With HSE06 on r2SCAN geometries, we obtain for an H atom (neighbours Ga at 1.60 Å (which has 3 O), Zn at 1.92 Å (3 O); nearest O at 2.68 and 2.74 Å) at an O vacancy holding two H (charge +1; as two H on metals; the missing O was bonded to 2 Ga and 2 Zn; nearest metals Ga at 2.2 Å, Zn at 2.4 Å, Ga at 2.4 Å, Zn at 2.6 Å and Ga at 3.6 Å) in non-crystalline Ga-Zn oxide of metal composition Ga:Zn = 2:1 (remark: a learned potential made the glass; this form is never the stable one in HSE06) an isotropic ¹H HFCC of 0.1 MHz, a ¹H hyperfine interaction along the principal axis of weakest coupling of -1.2 MHz, an intermediate-magnitude principal value of the ¹H hyperfine tensor of -1.5 MHz and a largest-magnitude eigenvalue of the ¹H hyperfine matrix of 2.9 MHz.
Calculations on one Au atom on free-standing graphene with a single C vacancy whose 3 rim atoms are replaced by N (where it lands, in a periodic sheet of 71 atoms) with r2SCAN+rVV10 yield an E_vac − EF on the atom's side of 4.14 eV.
With ωB97M-V//ωB97X-D3(BJ), we obtain for the gas-phase dissociation CF3CH2CH3 → CH3CHCF3 + H (parent molecule: 1,1,1-trifluoropropane) (remark: not checked against measurements) a BDE(0 K) of 4.27 eV.
Calculations on In on Nb's site in B-Nb2O5 (space group C2/c) with r²SCAN yield a dNN(In–O) at q = 0 of 2.01 Å, an off-center displacement of In (charge state 0) of 0.24 Å, a dNN(In–O) at q = -1 of 2.08 Å, an off-center displacement of In (charge state -1) of 0.11 Å, a dNN(In–O) at q = -2 of 2.05 Å and an off-center displacement of In (charge state -2) of 0.08 Å.